DFT results

We ran Boltzmann transport at a constant relaxation time (r2SCAN's bands fitted to HSE06's, with spin-orbit coupling) on tetragonal Ag2HgGeTe4 (I-4) and found that its maximum n-type power factor at room temperature (τ = 10 fs) is 0.8 μW/(cm K²), its (S²σ)_max for electron doping along the highest-PF axis (CRTA, τ = 10 fs, T = 300 K) is 0.8 μW/(cm K²), its peak thermoelectric power factor (PF) for holes at room temperature with a constant relaxation time of 10 fs is 5.2 μW/(cm K²), its (S²σ)_max for hole doping along the highest-PF axis (CRTA, τ = 10 fs, T = 300 K) is 5.4 μW/(cm K²), its conductivity effective mass at an electron concentration of 10²⁰ cm⁻³ and 300 K is 0.27 m_e and its n-type Seebeck coefficient S (CRTA, n = 10²⁰ cm⁻³, T = 300 K) is -56 uV/K.
We ran Boltzmann transport at a constant relaxation time (r2SCAN's bands fitted to HSE06's, with spin-orbit coupling) on tetragonal HfS (I41md) and found that its maximum n-type power factor at room temperature (τ = 10 fs) is 19.6 μW/(cm K²), its (S²σ)_max for electron doping along the highest-PF axis (CRTA, τ = 10 fs, T = 300 K) is 21.5 μW/(cm K²), its peak thermoelectric power factor (PF) for holes at room temperature with a constant relaxation time of 10 fs is 3.0 μW/(cm K²), its (S²σ)_max for hole doping along the highest-PF axis (CRTA, τ = 10 fs, T = 300 K) is 3.9 μW/(cm K²), its Seebeck coefficient α (no doping, 300 K) is 124 uV/K and its conductivity effective mass at an electron concentration of 10²⁰ cm⁻³ and 300 K is 0.34 m_e.
When orthorhombic La2Sc2O5 (Imma) is calculated with Boltzmann transport at a constant relaxation time (r2SCAN's bands fitted to HSE06's, with spin-orbit coupling), the maximum n-type power factor at room temperature (τ = 10 fs) is 8.4 μW/(cm K²), the (S²σ)_max for electron doping along the highest-PF axis (CRTA, τ = 10 fs, T = 300 K) is 17.9 μW/(cm K²), the peak thermoelectric power factor (PF) for holes at room temperature with a constant relaxation time of 10 fs is 6.6 μW/(cm K²), the (S²σ)_max for hole doping along the highest-PF axis (CRTA, τ = 10 fs, T = 300 K) is 16.1 μW/(cm K²), the Seebeck coefficient α (no doping, 300 K) is 36 uV/K and the conductivity effective mass at an electron concentration of 10²⁰ cm⁻³ and 300 K is 0.49 m_e.
When rhombohedral ordered Hg0.5Cd0.5Te0.5Se0.5 (R3m) (temperature: 300, bands: hse06, doping: 20) is calculated with Boltzmann transport at a constant relaxation time (r2SCAN's bands fitted to HSE06's, with spin-orbit coupling), the maximum n-type power factor at room temperature (τ = 10 fs) is 0.5 μW/(cm K²), the (S²σ)_max for electron doping along the highest-PF axis (CRTA, τ = 10 fs, T = 300 K) is 0.5 μW/(cm K²), the n-type power factor anisotropy at room temperature (best-axis peak over worst-axis value at the same doping) is 1.2, the Seebeck coefficient at room temperature and a hole concentration of 10²⁰ cm⁻³ in the constant relaxation time approximation is 65 uV/K, the transport effective mass of holes for p = 10²⁰ cm⁻³ at room temperature is 0.39 m_e and the p-type Nv*K* at room temperature and a carrier density of 10²⁰ cm⁻³ is 1.4.